crystal & space group & system & functional & remark & E_surf [J m-2] \\
\hline
TiRh₅Zn₂ (100) & I4/mmm & slab thickness = 9.8 Å & DFT-r2SCAN & - & 2.2 \\
Ta2Mo & I4/mmm & (110) surface, 4.5 Å film & r²SCAN+SOC & doubtful: it includes the strain energy of another functional's geometry & 2.8 \\
NiCu₂ (0001) & P-3m1 & slab thickness = 12.2 Å & PET-OMat-S (machine-learned potential) & - & 1.6 \\
V6Mo & C2/m & (100) surface, 4.4 Å film & DFT-HSE06 & doubtful: it includes the strain energy of another functional's geometry & 2.8 \\
ilmenite NiTiO₃ (11-20) & R-3 & slab thickness = 7.5 Å & HISS & not the ground state; doubtful: it includes the strain energy of another functional's geometry & 1.6 \\
RuRh₃ (100) & I4/mmm & slab thickness = 3.8 Å & PET-OMat-S (machine-learned potential) & - & 2.5 \\
Na₂Li₂NpO₅ (010) & Cm & slab thickness = 4.5 Å & DFT-r2SCAN & doubtful: it includes the strain energy of another functional's geometry & 0.6 \\
LaFe₂AlO₆ (100) & Imm2 & slab thickness = 8.4 Å & CHGNet 0.3.0 (machine-learned potential) & - & 0.8 \\
Rb₂Co₂NiS₄ (110) & Fmmm & slab thickness = 7.3 Å & DFT-PBEsol & - & 0.9 \\
Ti₂Al₃ (100) & I4/mmm & slab thickness = 5.6 Å & DFT-r2SCAN & - & 1.6 \\
LaTi₂Rh₂ (100) & I4/mmm & slab thickness = 4.3 Å & AM05 & doubtful: it includes the strain energy of another functional's geometry & 1.7 \\
Ag₄Al₃ (010) & Cm & slab thickness = 7.4 Å & vdW-DF-cx & doubtful: it includes the strain energy of another functional's geometry & 1.3 \\
VRu₃Si₂ (110) & P4/mmm & slab thickness = 4.1 Å & DFT-PBEsol & - & 2.3 \\
Ag₃Cu₂Al₃ (11-20) & R3m & slab thickness = 5.7 Å & DFT-PBEsol & - & 1.2 \\
Rb2ZrCl4Br2 & I4/m & (101) surface, 11.9 Å film & GAM & doubtful: it includes the strain energy of another functional's geometry & 0.1 \\
LaNiRuGe₂ (100) & I-4m2 & slab thickness = 6.1 Å & optB88-vdW & doubtful: it includes the strain energy of another functional's geometry & 1.6 \\
ScCoBN (100) & P4/nmm & slab thickness = 4.9 Å & vdW-DF3-opt2 & doubtful: it includes the strain energy of another functional's geometry & 2.8 \\
Sr₂CaBN₃ (110) & P4/mmm & slab thickness = 5.2 Å & r²SCAN+SOC & doubtful: it includes the strain energy of another functional's geometry & 0.6 \\
BaZn₂Al (11-20) & R3m & slab thickness = 8.7 Å & vdW-DF-cx & - & 1.0 \\
Nb3In & P4/mmm & (110) surface, 9.6 Å film & MACE-MPA-0 (machine-learned potential) & - & 1.6 \\
Hg₃Zn₂SeTe₄ (010) & Imm2 & slab thickness = 4.4 Å & DFT (LDA) & doubtful: it includes the strain energy of another functional's geometry & 0.3 \\
Ta₂WCu (110) & P4/mmm & slab thickness = 6.9 Å & HSE03 & doubtful: it includes the strain energy of another functional's geometry & 2.7 \\
Tl₄SSe (010) & C2/m & slab thickness = 6.5 Å & DFT-r2SCAN & - & 0.2 \\
Y₂NiZnO₆ (11-20) & R-3 & slab thickness = 10.9 Å & DFT-r2SCAN & - & 1.3 \\